First-principles data

r²SCAN predicts that Si diffusion along the Σ11 (113)[1-10] symmetric tilt grain boundary in fcc Al (remark: this method missed its lab check) has an activation energy including any defect formation (along [1-10]) of 1.00 eV, an activation energy including any defect formation (along [33-2]) of 1.37 eV, an activation energy in the easiest direction minus the bulk's of -0.35 eV and an activation energy in the easiest direction minus the bulk's, plus the segregation energy of -0.51 eV. r²SCAN molecular dynamics gives a struck Al lattice atom in aluminum fluoride (α-AlF₃ structure, struck atom bonded to 6 F, 176-atom cell, T = 0 K, recoil along [-0.73 1 -0.27 0.68] (four-index hexagonal axes), 43° off the nearest bond vector, passing 0.8 Å from the F atom 3.6 Å ahead) a greatest kinetic energy of any other atom (after a recoil of 11.9 eV) of 1.7 eV, a greatest kinetic energy of any other atom (after a recoil of 14.3 eV) of 2.0 eV, a greatest kinetic energy of any other atom (after a recoil of 17.2 eV) of 2.3 eV, a greatest kinetic energy of any other atom (after a recoil of 20.6 eV) of 2.6 eV, a greatest kinetic energy of any other atom (after a recoil of 24.8 eV) of 2.9 eV and a greatest kinetic energy of any other atom (after a recoil of 27.1 eV) of 3.0 eV. r²SCAN+rVV10 gives a single In adatom on the Ir(111) surface (no reaction with the surface) (remark: this method missed its lab check) a binding energy against the free atom (positive if bound) of 3.67 eV. DD-PBE0 on r²SCAN geometries predicts that interstitial Rh in amorphous Na₂Si₂O₅ (q = -1, midgap Fermi level, mean over the most stable site in each supercell) (remark: not checked against measurements; a learned potential made the glass) has a solution energy (against a free Rh atom) of 0.46 eV. PBEsol on r²SCAN geometries predicts that Sb on Ru's site in amorphous Ru80P20 (mean over sites) (remark: not checked against measurements; a learned potential made the glass) has a substitution energy (against bulk Sb and bulk Ru) of 0.17 eV. optB86b-vdW on r²SCAN geometries predicts that vacancy-mediated migration of Cd in ruthenium aluminide in Pm-3m, no. 221 (substitutional on the Al site, paired with V_Al) (remark: the same calculation in r2SCAN missed its lab check; a structure wasn't relaxed in its final electronic state; an upper bound; the vacancy wasn't relaxed in its final electronic state) has an activation energy of diffusion at a fixed vacancy concentration of 2.82 eV. r²SCAN+rVV10 gives the band of the bend of OH bonded to Hf and Si (mixed with the Si-O stretch of OH bonded to Si; bend of OH bonded to Si; the higher in wavenumber of 2 such; 2 modes per cell) at the reacting site before the step Hf-O-H* + ZrCl4 → Hf-O-ZrCl3* + HCl (earlier: HfCl4 binds at O-H and loses Cl as HCl, then H2O replaces the grafted group's Cl with OH, releasing HCl (three times)) on (101)-oriented alpha-cristobalite SiO₂ with 4.9 Q3 Si-OH surface sites per nm² (cell area 1.6 nm²) (remark: not checked against measurements) an infrared intensity (per cell, field normal to the surface) of 34 km/mol. r²SCAN-D4/SMD//B3LYP-D4 gives the wet-etch scission of the Si-N bond in the silicon oxynitride cluster Si(OSiH₃)(NH₂)₂-NHSiH₃ by 2 × HF (reactants plus 3 explicit H2O, preformed etchant complex conc. 1 M, associative mechanism, alt. to lowest path found) (remark: this method missed its lab check; ωB97M-V's Si-N barriers are far below those from measured etch rates) a Gibbs energy barrier at 25 °C (largest rise from the reactants or any minimum reached first) of 50.3 kJ/mol. PBE0-D3(BJ) on r²SCAN+rVV10 geometries gives the reaction Al-O + H2 → Al-H + H-O of one molecule with one Al-O bond in glassy Zr₂Al₂O₇ (min. found across such bonds) (remark: the same calculation in r2SCAN+rVV10 missed its lab check on reaction energies; a learned potential made the glass; the search is unsure in glasses with a metal) a reaction energy (from the free gas and the empty glass, negative if favourable) of 0.55 eV. r²SCAN on r²SCAN+rVV10 geometries predicts that the reaction Ge-Se + H2O → Ge-OH + H-Se of one molecule with one Ge-Se bond in glassy GeSe (single 2.43 Å Ge-Se bond singled out for a low TS, attacked Ge center bearing 2 Se and 2 Ge, outgoing Se attached to 2 Ge with its other bond 94° from the one that breaks) (remark: barely checked against measurements; a learned potential made the glass; probably about 0.2 eV too low, to judge by coupled cluster on molecules; the highest of 2 saddles) has a transition-state energy (relative to the free gas and the empty glass) of 0.64 eV and an activation barrier (from the molecule's lowest state beside the bond) of 0.69 eV. HISS gives the Ir_{Ti} defect in rutile titanium dioxide in P4₂/mnm, no. 136 (spin magnetic moments of 2 and 3 μB in charge states +3 and +2, respectively) (remark: the spin is unsure; depends on the cell's size) a mass-weighted displacement ΔQ between the charge states (+3/+2) of 2.36 amu^½ Å and a largest displacement of an atom between the charge states (+3/+2) of 0.15 Å. TASK on r²SCAN geometries gives anatase TiO2 (I41/amd) with Ce on 3.12% of the Ti sites (9.1×10²⁰ cm⁻³) (periodic array of neutral dopants, at the undoped r2SCAN lattice, no spin-orbit coupling) (remark: not checked against measurements) a shift on doping of the lowest level into which the valence band edge splits of -0.152 eV, a spectral weight of the lowest level into which the valence band edge splits of 11 %, a shift on doping of the second-lowest level into which the valence band edge splits of 0.019 eV and a spectral weight of the second-lowest level into which the valence band edge splits of 79 %.